DFT results

BiAl3O6 (R3) / DFT (PBE) / hole mass (harmonic mean over directions): 1.896 m_e / shear modulus (Hill average): 86.56 GPa / Young's modulus (Hill average): 222.4 GPa / elastic constant C11: 333.2 GPa / elastic constant C12: 138.3 GPa
LaBiIn2O6 (R32) / r2SCAN meta-GGA / calculated band gap: 2.33 eV
PbCdSeTe (R3m), biaxially strained by -1.5% in the (0001) plane, cell otherwise fixed / PET-MAD-S 1.6 (machine-learned potential) / energy relative to the unstrained cell: 4.596 meV/atom / mean in-plane stress, positive in tension: -1.767 GPa
PbZnS2 (R-3m) / HSEsol / calculated band gap: 0.50 eV
V2Se3Te, sheet / DFT (PBE) / magnetic moment: 0.33 μB per atom
Fe2Co3Ni3 (Pmmm), +1.2% strain applied along the [100] axis / MEAM (force field) / volume: 11.3 Å³ per atom
SnSi5Ge6 (P3m1), (0001)-plane biaxial strain: +1.5% / SevenNet-l3i5 (machine-learned potential) / energy relative to the unstrained cell: 4.276 meV/atom / mean in-plane stress, positive in tension: 1.916 GPa
Mg2TlAlCl8 (Cmmm), under 1 GPa / DFT (PBEsol) / volume: 23.5 Å³ per atom
platinum manganese (MnPt) (Pm-3m) / r2SCAN meta-GGA (remark: not the ground state) / magnetic moment: 2.29 μB per atom
VWMo2S8 (P3m1), at the lattice parameters of NbWMo2S8 / PBE+D3(BJ) / mean distance to the nearest neighbour: 2.396 Å / mean distance from the V site to its 6 nearest neighbours: 2.356 Å
Li2Fe2PAs (P4mm), (110)-plane biaxial strain: +2% / DFT (PBEsol) / lattice constant a: 3.730 Å / lattice constant c: 6.106 Å / density: 4.527 g/cm³ / mean distance to the nearest neighbour: 2.392 Å / shortest distance from Li to its first shell of neighbours: 2.710 Å / longest distance from Li to its first shell of neighbours: 2.844 Å
Na2TeO3 (Pma2), +1.5% uniaxial strain along [100], other dimensions held / DFT (PBE) / hole mass (harmonic mean over directions): 1.797 m_e